DFT results

RbH2SBr (space group Pmma) | r²SCAN+rVV10 | mean Bader charge (Rb): 0.85 e | mean Bader charge (H): 0.05 e | mean Bader charge (S): -0.17 e | mean Bader charge (Br): -0.78 e
Mg2HgZnSe4 (space group I-42m) | r²SCAN+rVV10 | mean Bader basin volume (Mg): 6.8 Å³ | mean Bader basin volume (Hg): 26.8 Å³ | mean Bader basin volume (Zn): 14.7 Å³ | mean Bader basin volume (Se): 37.7 Å³
GdDyCu2O2Se2 (space group P4mm) | DFT-r2SCAN | net moment without the 4f moments of Dy: 0.00 μB per formula unit
In2SiSeS2 (space group P-1) | r²SCAN+rVV10 | electrons per atom (filled shells, In 5s): 1.8 | band centre from the valence band top (filled shells, In 5s): -3.22 eV | electrons per atom (filled shells, In 5p): 1.1 | electrons per atom (filled shells, Si 3p): 2.2 | electrons per atom (filled shells, Se 4p): 4.5 | band centre from the valence band top (filled shells, Se 4p): -2.79 eV
KAcPo2 (space group R-3m) | r²SCAN+rVV10 | calculated band gap: 1.92 eV
Li4HfIrO6 (space group C2) | DFT-r2SCAN | energy above hull: 42 meV/atom | cohesive energy: 5.31 eV/atom | density: 7.23 g/cm³ | formation energy with spin-orbit coupling: -2.252 eV/atom | cohesive energy with spin-orbit coupling: 5.23 eV/atom
Zr4BiAs2P (space group P-6m2) | DFT-r2SCAN | elastic constant (C11): 178 GPa | elastic constant (C12): 78.2 GPa | elastic constant (C13): 90.8 GPa | elastic constant (C33): 198 GPa | elastic constant (C44): 105 GPa
platinum(II) oxide (space group P42/mmc) | DFT-r2SCAN | interband ε2 (0.5 eV): 2.2 | interband ε2 (0.75 eV): 0.98 | interband ε2 (1 eV): 0.65 | interband ε2 (1.25 eV): 2.4 | interband ε2 (1.5 eV): 12 | interband ε2 (2 eV): 2.9